Calculated properties

r²SCAN gives In2AlGaB2N6 in P1, #1 a min. optical phonon freq. at Γ (imag. as negative) of 118.6 1/cm, a mean electronic dielectric constant ε∞ of 5.406 and a n∞ (orientational average) of 2.325. r²SCAN gives Hg2Mg2Se3Te in P-4m2, #115 (under biaxial strain of +1.6% in the (100) plane, other dimensions fixed) a min. optical phonon freq. at Γ (imag. as negative) of 14.63 1/cm. GGA-PBEsol predicts that CeLiGe in P63/mmc, #194 has a min. optical phonon freq. at Γ (imag. as negative) of 48.23 1/cm. PET-OMat-S (machine-learned potential) predicts that FeGa2Se4 in I-4 has a min. optical phonon freq. at Γ (imag. as negative) of 78.19 1/cm. GGA-PBEsol predicts that RbAsH2 in Cm, #8 (at the lattice parameters of CsAsH2) has a min. optical phonon freq. at Γ (imag. as negative) of -42.50 1/cm. HSE predicts that Fr2NaGaF6 in Fm-3m, #225 has a min. optical phonon freq. at Γ (imag. as negative) of 61.33 1/cm. r²SCAN predicts that Sr8RuPt3 in Pm-3m, #221 has a min. optical phonon freq. at Γ (imag. as negative) of -34.06 1/cm. MACE-MPA-0 (machine-learned potential) gives MgLaGe2 in P4/mmm, #123 (at the lattice parameters of MgLaSn2) a min. optical phonon freq. at Γ (imag. as negative) of -90.06 1/cm.